DFT results

AlFeLa2O6 in P4/mmm, #123; CHGNet 0.3.0 (machine-learned potential) (remark: without LO-TO splitting); maximum zone-center phonon frequency (no LO-TO splitting): 679 cm-1
ordered Hf0.5Zr0.5SnSe4, nanosheet; LDA; work function: 6.02 eV
ordered GaTe0.5S0.5 in P4/mmm, #123; PW91; density of states N(E) averaged over approximately E_F ± 0.2 eV: 0.320 states/eV per atom; avg. Fermi velocity v_F: 9.329 10⁵ m/s
InAlO3 in Pm-3m, at 4 GPa; LDA; volume: 9.5 A^3/atom
Li4Mn4PAs3 in Amm2; PBEsol; calculated density: 4.960 g cm⁻³; mean nearest-neighbour distance: 2.434 Å; cell length a: 3.659 Å; unit-cell parameter b: 7.303 Å; c-axis length: 12.61 Å; avg. NN distance at the Mn site (4 neighbors): 2.360 Å
PbCrTe3, sheet; rSCAN; work function: 4.98 eV
FeMnC2O6 in R-3, #148, +3% equibiaxial strain in (0001); PBE; lattice strain perpendicular to the (0001) planes: -2.987 %
MnBa2As2O8 in C2/m, #12; PBE+U; cell length a: 12.57 Å; unit-cell parameter b: 5.549 Å; c-axis length: 7.134 Å; β (conventional cell): 106.4 degrees
SnZnP2 in Pmn2_1, #31; PBEsol; calculated bandgap energy: 0.34 eV; vs experimental value: SnZnP2 (I-42d): band gap = 1.45 eV (298 K)
CdZnSSe in P3m1, -1% biaxial strain in the (0001) plane; Stillinger-Weber (force field); E(ε) − E(0): 2.034 meV atom⁻¹; average in-plane stress (σ_xx + σ_yy)/2 (tensile > 0): -1.370 GPa
Sc3BAl2N6 in Amm2, #38; PBEsol; electron effective mass m*: 0.72 m0
ordered WGe0.5Si0.5O4 in Imm2, #44; SevenNet-l3i5 (machine-learned potential) (remark: without LO-TO splitting); maximum zone-center phonon frequency (no LO-TO splitting): 782 cm-1
BiSnMn in Fmmm, #69; MACE-MPA-0 (machine-learned potential); formation energy: 0.09 eV atom⁻¹
AsZrN2Cl in I-4m2; SevenNet-l3i5 (machine-learned potential); volume: 16.7 A^3/atom
SiNbO4 in R-3m, #166; MACE-MPA-0 (machine-learned potential) (remark: without LO-TO splitting); maximum zone-center phonon frequency (no LO-TO splitting): 609 cm-1
ordered Ga0.5Al1.5O3 in R-3, #148, R-3 ordered phase, 50% dissimilar pairs; MACE-MPA-0+D3(BJ) (machine-learned potential); formation energy: -2.96 eV atom⁻¹